bare W(110) surface, reaction MoCl5 → MoCl4* + Cl* at a full inhibitor layer of 1,3-dimethylimidazol-2-ylidene (bound by IMe → C5H7N2* + ½ H2; 3.4 per nm²), less one molecule per cell,, 1.48 nm² cell | r2SCAN+rVV10 (remark: not checked against measurements; an unconfirmed saddle) | transition-state energy (relative to the separated reactants): -5.42 eV | shift of the transition-state energy by the inhibitor (inhibited less uninhibited surface, each at its best site): 1.34 eV
a-InGaO (In:Ga = 1:1), In atom (neighbours O at 2.12, 2.13, 2.18, 2.19 and 2.29 Å; nearest metal Ga at 3.06 Å; 5.94 Å from the defect) at an O vacancy holding one H (charge 0; as H on metal; the missing O was bonded to 3 In; nearest metals In at 1.9 Å, In at 2.1 Å, Ga at 3.2 Å, In at 3.3 Å and In at 3.5 Å) | HSE06 on r2SCAN geometries (remark: a learned potential made the glass; it may ionize in a larger cell; this form is never the stable one in HSE06) | net s spin on the atom (in its PAW sphere): 0.003 electrons | net p spin on the atom (in its PAW sphere): 0.000 electrons | net d spin on the atom (in its PAW sphere): 0.000 electrons
gaseous SiF(NMe2)2⁺, singlet, cation of: bis(dimethylamido)fluorosilicon | ωB97X-D3(BJ) | Hirshfeld charge on the Si atom: 0.73 e | Hirshfeld charge on the F atom: -0.12 e | Hirshfeld charge on each dimethylamido ligand: 0.20 e
oxidative addition PtCl2(CO)(g) + SiH4(g) → PtH(SiH3)Cl2(CO)(g) | CCSD(T)//ωB97X-D3(BJ) (remark: the same calculation in ωB97M-V missed its lab check on activation energies; part of the path wasn't followed, so the barrier may be higher; its basis overbinds saddles with such heavy atoms, so the barrier is probably too low) | transition-state enthalpy at 298 K (relative to the separated reactants, singlet path, step 2 of 2): -100.8 kJ/mol
near-interface N_O with added F in a-SiO2/a-InGaZnO4 (model 2), 1.5 Å into the amorphous InGaZnO4 from interface 1 | r2SCAN meta-GGA (remark: one site in one model; an unsure charge correction; includes a wider rearrangement of the stack; not checked against measurements) | binding energy (positive if bound) relative to interstitial F 7.0 Å into the amorphous InGaZnO4 (Fermi level at the VBM of amorphous InGaZnO4): 1.55 eV
on Mo(111), the step BHOC(CH3)(CHC(CH3)(O))(a) → acac(a) + BH(a), acac: acetylacetonate | RPBE//rev-vdW-DF2 (remark: the barrier may be too low, as DFT didn't follow the whole path) | activation barrier from the adsorbed reactant: 0.60 eV
amorphous HfO2 with 6.7 OH per nm², reaction O-H* + Ru(EtCp)2 → O-Ru(EtCp)* + EtCpH (Ru(EtCp)2 = bis(ethylcyclopentadienyl)ruthenium) at a full inhibitor layer of acetylacetone (enol) (bound by Hacac + OH* → C5H7O2* + H2O; 3.3 per nm²), 1.19 nm² cell, gas at 10 Pa | transition-state theory on ωB97M-V//r2SCAN+rVV10 (remark: not checked against measurements; a higher saddle may lie on the way; a surface atom is drawn up, over an unknown barrier; an unconfirmed saddle; crowded by its periodic images; one patch of a glass that a learned potential made; with estimated vibrations) | log10 of the net rate per site in s⁻¹, ignoring competing reactions (150 °C): -51.2 | log10 of the net rate per site in s⁻¹, ignoring competing reactions (250 °C): -41.7 | log10 of the net rate per site in s⁻¹, ignoring competing reactions (350 °C): -35.3
amorphous InGaZnO4 (cooled at 3 K/ps), Zn atom (neighbours O at 1.89, 1.93, 2.09 and 2.23 Å; nearest metal Zn at 2.91 Å; 2.14 Å from the defect) at an O vacancy (charge +2; the missing O was bonded to 1 In, 1 Ga and 2 Zn; nearest metals Zn at 2.1 Å, Zn at 2.2 Å, Ga at 2.2 Å, In at 2.3 Å and Ga at 2.9 Å) | r2SCAN meta-GGA (remark: such values missed their lab check; a learned potential made the glass) | quadrupole coupling C_Q of ⁶⁷Zn: -30.1 MHz | field-gradient asymmetry η: 0.60
InMe3 adsorbed on Ir(111), with a quarter layer of O in fcc hollows (2×2), coverage 0.98 per nm², intact | r2SCAN+rVV10 (remark: at best metastable, as a reacted form is lower in r2SCAN+rVV10) | deformation energy of the surface: 0.01 eV | deformation energy of the adsorbate: 0.20 eV | interaction energy of the deformed adsorbate and surface: -1.44 eV | nonlocal dispersion term of the adsorption energy: -0.67 eV
Al(CH3CH(CH2)CH3)2(EtCp) adsorbed on Al/Ni-terminated NiAl(110) | r2SCAN+rVV10//rev-vdW-DF2 (remark: the same calculation in rev-vdW-DF2 missed its lab check on binding energies; some starts fell apart, so it may be short-lived) | harmonic free energy of adsorption at 10 Pa (200 °C): 0.17 eV | harmonic free energy of adsorption at 10 Pa (300 °C): 0.48 eV | harmonic free energy of adsorption at 10 Pa (400 °C): 0.79 eV
diamond cubic silicon (#227), W in an interstitial position, net spin 1 μB at charge +1 and 0 μB at charge 0 | r2SCAN meta-GGA (remark: such values missed their lab check) | emission width at 0 K (electron capture at charge +1): 0.10 eV
H interstitial near where Al2O3 meets the (0001) face of Al0.25Ga0.75N, 5.0 Å into the amorphous Al2O3 from interface 1, the Ga face, (0001), of Al0.25Ga0.75N against Al2O3, bonded to 1 O at charge +1, bonded to 2 Al at charge -1 | r2SCAN meta-GGA (remark: one site in one model; a metastable level in HSE06; the H stays a proton, with its electrons on the stack's own atoms; its depth differs with its charge; the same calculation in HSE06 missed its lab check) | transition level above valence band of Al0.25Ga0.75N (0/-1): 0.93 eV
Co_Al substitution at the Σ3 (112)[1-10] STGB in CsCl-type RuAl, 2.29 solute atoms per nm² | r2SCAN + Landauer transport (remark: this method missed its lab check on pure metals' clean boundaries; what a magnetic solute adds depends strongly on the functional; the functionals differ on the solute's moment; may not be converged) | specific resistance of one spin channel alone (spin up): 1.76 fΩ m² | specific resistance of one spin channel alone (spin down): 1.97 fΩ m²
a-In–Ga–Zn–O with cation ratio In:Ga:Zn = 2:3:1, Ga atom (bonded to 4 O at 1.83 to 1.92 Å), defect-free, quenched sample 1 | r2SCAN with semicore states (remark: such values missed their lab check; a learned potential made the glass) | quadrupole coupling C_Q of ⁷¹Ga: -26.7 MHz
pristine Co(0001), C atom (in C5H5Mg; bonded to H, 2 C and Mg; one of 5 alike) of reacted MgCp2 (split into C5H5Mg (on Co) and C5H5 (on Co)), coverage 1.19 per nm² | RPBE ΔSCF on r2SCAN+rVV10 geometries (remark: not checked against measurements; other products may be lower; the hole is probably overscreened in this small cell; a charge-transfer final state, so the main line may lie higher) | core-level C 1s binding-energy shift (relative to C bonded to H, 2 C and Mg in gaseous MgCp2, after adding the adsorbate-free surface's work function): -0.57 eV
gaseous NbCl3, name: niobium trichloride | CCSD(T)//ωB97X-D3(BJ) (remark: not checked against measurements) | vertical ionization energy: 8.18 eV | adiabatic ionization energy: 7.98 eV | vertical electron affinity: 1.79 eV | adiabatic electron affinity: 2.12 eV | anion vertical detachment energy: 2.41 eV
CHNH* → HCN* + H* on Si-terminated TiSi(210) (b < c < a) | rev-vdW-DF2 (remark: this method missed its lab check) | activation barrier from the adsorbed reactant: 1.25 eV
the gas-phase ligand exchange TaBr5 + Si2H6 → TaHBr4 + SiH3SiH2Br | PW6B95-D3(BJ)//ωB97X-D3(BJ) (remark: not checked against measurements) | activation enthalpy at 298 K (from separated reactants, singlet path): 58.5 kJ/mol
O-vacancy defect near the interface of an amorphous Al2O3 film on amorphous InGaZnO4, 1.6 Å into the amorphous InGaZnO4 from interface 2, at a site bonded to 2 In + 2 Zn | TASK (remark: one site in one model; the glass itself may hold the carrier; includes a wider rearrangement of the stack; not converged with the cell's size; a lower structure may be missing; the same calculation in HSE06 missed its lab check) | transition level above valence band of amorphous InGaZnO4 (+2/0): 2.08 eV
AlN(10-10) surface with each top-layer Al capped by one NH2 and each top-layer N by one H, band of the symmetric C-H stretch of CH3 bonded to N (5 modes per cell) at the reacting site after the step N-H* + Hf(NMe2)4 → N-Hf(NMe2)3* + HNMe2, 0.9 nm² cell | rev-vdW-DF2 (remark: the product may have lower forms) | harmonic wavenumber (intensity-weighted mean): 2822 cm-1
RbHg2 (#74), r2SCAN structure, axes a < b < c | LAK | ballistic conductance per area (across the (001) plane): 0.304 ×10¹⁵ S/m² | ballistic conductance per area (across the (100) plane): 0.364 ×10¹⁵ S/m² | ballistic conductance per area (across the (010) plane): 0.366 ×10¹⁵ S/m² | ballistic conductance per area (across the (110) plane): 0.366 ×10¹⁵ S/m² | ballistic conductance per area (across the (101) plane): 0.336 ×10¹⁵ S/m² | ballistic conductance per area (across the (011) plane): 0.331 ×10¹⁵ S/m²
4H-SiC (P63mc), Al on C's site, 4H polytype, hexagonal (h) C site, charge -1, no free-carrier scattering, 1e20 defects/cm³, averaged over directions | PBEsol (partly with r2SCAN force constants) + T-matrix and Boltzmann transport (remark: the same calculation in r2SCAN missed its lab check on dopants that give free carriers; the defect's scattering is probably a little low; from a small supercell, whose images affect the defect strongly) | lattice thermal conductivity at 300 K (free paths limited by boundaries to 20 nm): 22.5 W/(m K) | lattice thermal conductivity at 300 K (free paths limited by boundaries to 100 nm): 45.5 W/(m K) | lattice thermal conductivity at 300 K (free paths limited by boundaries to 1000 nm): 84.8 W/(m K)
aqueous cleavage of the Sn-O bond of Sn(OH)3-OSi(OH)3 (a cluster model of a silicate of Sn) by acid hydrolysis with H3O⁺, 3 further explicit waters, etchant at 1 mol/L, hydrolysis | LC-ωPBE-D3(BJ)/SMD//B3LYP-D4 (remark: this method missed its lab check; includes the metal's uptake of water; the metal may hold too few waters; forms with a further bridge, which can be much lower, were left out) | Gibbs energy of the reactant complex relative to the separated reactants (25 °C): -36.5 kJ/mol | Gibbs energy of the transition state relative to the separated reactants (Sn-O breaks, 25 °C): 8.2 kJ/mol | Gibbs energy of the product complex relative to the separated reactants (25 °C): -6.4 kJ/mol
Ge(110) surface with all other sites capped by H, band of the Si-H stretch of SiH bonded to Ge (mixed with the Ge-H stretch of GeH bonded to three Ge; one mode per cell) at the reacting site after the step SiH3* → SiH* + H2(g) (at two bonded surface atoms (Ge-SiH3 and Ge-H)), 1.4 nm² cell | rev-vdW-DF2 (remark: the product may have lower forms) | harmonic wavenumber: 1986 cm-1